Mn5Nb(PO4)6 (P1, no. 1)
functional: r2SCAN+U
hole mass 21° off the (010) normal: 2.9 m0
effective mass of holes at an angle of 19° to [101]: 3.5 m0
effective mass of holes at an angle of 16° to [11−1]: 4.1 m0

Li3Cr2PaTe6 (C2/m, no. 12)
functional: r2SCAN+rVV10
minimum Cr–Te interatomic distance: 2.85 Å
minimum Li–Te interatomic distance: 2.86 Å
minimum Pa–Te interatomic distance: 3.02 Å

Sr3ScZn4 (P4/mmm, no. 123)
functional: r2SCAN
electric field gradient (EFG) Vzz at scandium nuclei: 3.32 ×10²¹ V/m²
asymmetry parameter η of the Sc EFG tensor: 0.00
Sc NQCC (absolute value): 17.6 MHz
highest zero-field quadrupole resonance frequency of the Sc nuclei: 3.78 MHz

CaLaInSn (Pmmm, no. 47)
functional: r2SCAN
optical dielectric constant (real part, 633 nm): -3.3
ε″(633 nm): 18

C4H9N4Sb (P-1, no. 2)
functional: r2SCAN+rVV10
E(VB) − E(VB−1): 0.03 eV

Cu6Zn2Sn (C2/m, no. 12)
functional: r2SCAN
absorptive part of the interband relative permittivity at 3 eV: 8.8
absorptive part of the interband relative permittivity at 5 eV: 7.0

TaFeRuPt (Pmmm, no. 47)
functional: r2SCAN
absorptive part of the interband relative permittivity at 0.5 eV: 25
absorptive part of the interband relative permittivity at 0.75 eV: 25
absorptive part of the interband relative permittivity at 1 eV: 27
absorptive part of the interband relative permittivity at 1.25 eV: 26
absorptive part of the interband relative permittivity at 1.5 eV: 28
absorptive part of the interband relative permittivity at 2 eV: 34

Sr4BiNTe (I4mm, no. 107)
functional: r2SCAN with spin–orbit coupling
energy separation of the spin-split valence bands: 0.00 meV
spin splitting of the conduction band: 0.00 meV

WPd4 (R-3m, no. 166)
functional: r2SCAN
C_abs/V of a small sphere in water (400–700 nm): 12 μm²/μm³
C_abs/V of a small sphere in water (700–1350 nm): 2.7 μm²/μm³

Na2Sn3Cl8 (C2/m, no. 12)
functional: r2SCAN+rVV10
me*: 0.71 m0

CaSb3 (C2/m)
functional: r2SCAN+rVV10
Fermi-level density of states: 0.18 per eV per atom

YCo3GeB (P6/mmm)
functional: r2SCAN
yttrium 4d density of states at the Fermi energy per eV per yttrium atom: 0.26
cobalt 3d density of states at the Fermi energy per eV per cobalt atom: 0.44
germanium 4s density of states at the Fermi energy per eV per germanium atom: 0.015
germanium 4p density of states at the Fermi energy per eV per germanium atom: 0.13
boron 2p density of states at the Fermi energy per eV per boron atom: 0.055

InSb2Te (C2/m)
functional: r2SCAN+rVV10
formation enthalpy: -0.13 eV atom⁻¹

RuPt2Au (R-3m, no. 166)
functional: r2SCAN
reflectance at 450 nm: 69 %
reflectance at 550 nm: 74 %
reflectance at 633 nm: 73 %
reflectance at 650 nm: 74 %

rhombohedral chromium trichloride
functional: r2SCAN+U+rVV10
formation enthalpy: -1.43 eV atom⁻¹
experiment: CrCl3 (phase not stated): formation enthalpy = -560 kJ/mol (298 K)

hexagonal tripotassium antimonide
functional: r2SCAN+rVV10
K 3p electron count per atom (filled states): 6.0
VBM-referenced center of mass of the occupied K 3p partial DOS: -14.71 eV
Sb 5s electron count per atom (filled states): 1.8
VBM-referenced center of mass of the occupied Sb 5s partial DOS: -7.21 eV
Sb 5p electron count per atom (filled states): 4.8
VBM-referenced center of mass of the occupied Sb 5p partial DOS: -0.31 eV

La2Zn5Al (Cmcm)
functional: r2SCAN
Drude plasma energy ħΩ_p: 2.68 eV
rms electron group velocity at EF: 3.34 ×10⁵ m/s
bulk resistivity × electron mean free path: 24.8 ×10⁻¹⁶ Ω m²
minimum plasma energy ħω_p: 2.46 eV
maximum Drude plasma frequency: 2.91 eV
ρλ along the most favorable axis: 21.9 ×10⁻¹⁶ Ω m²

C10H10N2O4 (P-1, no. 2)
functional: r2SCAN+rVV10
average volume per atom: 9.4 Å³ per atom

Ca2Fe2N3 (C2/m, no. 12)
functional: r2SCAN shifted to the HSE06 gap
RI (long-wavelength limit): 3.19
clamped-ion dielectric permittivity ε(∞): 10.2
refractive index n (λ = 589 nm): 3.47
double refraction at long wavelengths: 0.500
birefringence at 589 nm: 0.896
direct-transition absorption onset at α = 1 × 10⁴ cm⁻¹: 1.59 eV

La6Sn2NF (Fm-3m, no. 225)
functional: r2SCAN+rVV10
reflectance at 450 nm: 42 %
reflectance at 550 nm: 48 %
reflectance at 633 nm: 52 %
reflectance at 650 nm: 51 %

La6MgCu (I4/mmm)
functional: r2SCAN
Drude plasma energy ħΩ_p: 2.79 eV
rms electron group velocity at EF: 3.05 ×10⁵ m/s
bulk resistivity × electron mean free path: 21.2 ×10⁻¹⁶ Ω m²
minimum plasma energy ħω_p: 1.44 eV
maximum Drude plasma frequency: 3.26 eV
ρλ along the most favorable axis: 15.8 ×10⁻¹⁶ Ω m²

LiCaPuF8 (C2, no. 5)
functional: r2SCAN
me*: 42.00 m0

In5Se (C2/m, no. 12)
functional: r2SCAN
C46: 4.2 GPa

YCo2BC (Cmcm, no. 63)
functional: r2SCAN
formation enthalpy: -0.26 eV atom⁻¹

Ta3InC (Cmcm, no. 63)
functional: r2SCAN
K0: 194 GPa

Ba6Sb2PCl3 (C2/m)
functional: r2SCAN+rVV10
Ba 5p electron count per atom (filled states): 6.0
VBM-referenced center of mass of the occupied Ba 5p partial DOS: -13.23 eV
Sb 5s electron count per atom (filled states): 1.8
VBM-referenced center of mass of the occupied Sb 5s partial DOS: -7.30 eV
Sb 5p electron count per atom (filled states): 5.0
VBM-referenced center of mass of the occupied Sb 5p partial DOS: -0.46 eV

Na3Y3MnS8 (R-3m)
functional: r2SCAN
electron mass m* in the basal (ab) plane: 0.98 m0
me*[001]: 1.7 m0

Mg3Ag4Sn2 (C2/m)
functional: r2SCAN
optical dielectric constant (real part, 633 nm): -6.6
ε″(633 nm): 26

Ca4CuZn (P4/mmm, no. 123)
functional: r2SCAN
Fermi-level density of states: 0.74 per eV per atom

MgZrRhPt (F-43m, no. 216)
functional: r2SCAN
mean atoms-in-molecules (AIM) basin volume for Mg: 5.3 Å³
mean atoms-in-molecules (AIM) basin volume for Zr: 12.7 Å³
mean atoms-in-molecules (AIM) basin volume for Rh: 22.6 Å³
mean atoms-in-molecules (AIM) basin volume for Pt: 26.3 Å³

ordered SrIr2Sb0.5As1.5 (P-4m2, no. 115)
functional: r2SCAN
Sb NQCC (absolute value): 233 MHz
highest zero-field quadrupole resonance frequency of the Sb nuclei: 69.8 MHz

Pd14PtTe (Amm2, no. 38)
functional: r2SCAN
Pd 4d electron count per atom (filled states): 9.3
band center ε_4d − EF of occupied Pd states: -2.51 eV
Pt 5d electron count per atom (filled states): 9.0
band center ε_5d − EF of occupied Pt states: -3.07 eV
Te 5s electron count per atom (filled states): 1.7
band center ε_5s − EF of occupied Te states: -12.63 eV